formula	theory	remark	reaction energy (each species adsorbed separately) [eV]
splitting of surface-bound Mo(NH3)(CO)5 into surface-bound Mo(NH2)(CO)5 and one hydrogen adatom on the (001) face of beta-Mo2N terminated by molybdenum and nitrogen	RPBE//rev-vdW-DF2	this method puts whole depositions too far uphill	0.17